{"formula": "Cs₂ZnSi", "sg": "Cmcm", "xc": "HSE06", "calculated Eg (direct) [eV]": 0.968, "mh* (harmonic average over directions) [m₀]": 0.686}
{"formula": "Ir₃PtPd₃Al", "sg": "C2/c", "xc": "r2SCAN", "minimum optical phonon frequency ω_min at the Γ point (imaginary modes negative) [cm^-1]": 62.06}